Calculated properties

La₂Mn₂Zn₁₅ in No. 166 / r2SCAN / nearest neighbours (Mn–Mn): 2.58 Å / nearest neighbours (Zn–Zn): 2.58 Å / nearest neighbours (La–Mn): 3.21 Å